DFT results

At the r²SCAN level, rhombohedral B7P2As3Sb2 in R3m (biaxially strained by +1.2% in the (11-20) plane) shows a lattice strain perpendicular to the (11-20) planes of -0.317 %. According to r²SCAN, tetragonal SnBeLi2Se4 in I-4 has an enthalpy of formation of -0.97 eV per atom. According to HSE06, monoclinic In10PN in P2/m (remark: doubtful: the cells may differ in a second way, such as a distortion that only some of them made, so their differences needn't come from the stated change) has an electronic density of states near the Fermi level (within about 0.4 eV) of 0.308 states/eV per atom. At the r²SCAN level, trigonal ZrHfWO6 in P312 shows an elastic stiffness constant C33 of 227.8 GPa, an elastic stiffness constant C44 of 79.65 GPa, a ν (Hill average) of 0.378, a vL (polycrystal) of 5.977 km s⁻¹, a transverse sound velocity vt of the polycrystalline aggregate of 2.645 km s⁻¹ and a θD from elastic constants of 390.7 K. According to r²SCAN+SOC, trigonal AlW2HfN4 in P3m1 (using the NbW2AlN4 cell parameters) has an electronic density of states near the Fermi level (within about 0.2 eV) of 0.519 states/eV per atom. According to optB88-vdW, rhombohedral WNb2C2 in R3m has an enthalpy of formation of -0.46 eV per atom. At the r²SCAN level, hexagonal PdPt in P-6m2 shows a basal-plane ρλ of 4.037 10⁻¹⁶ Ω m², a c-axis resistivity–mean free path product of 11.00 10⁻¹⁶ Ω m² and an E − E(CuPt-type) of 49.79 meV per atom. According to LDA, orthorhombic BiNi6Sb in Cmmm has a volume of 12.6 Å³ per atom.